DFT results

crystal & symmetry & functional & formation energy [eV/atom] \\
\hline
BaB12H12 (barium closo-dodecaborate) & P31c, no. 159 & r²SCAN & -0.40 \\
Li2CoSn3O8 & R-3m, no. 166 & r²SCAN+U & -1.92 \\
FrRuS2 & Immm, no. 71 & r²SCAN+rVV10 & -0.79 \\
Mg8In3 & P-1, no. 2 & r²SCAN & -0.10 \\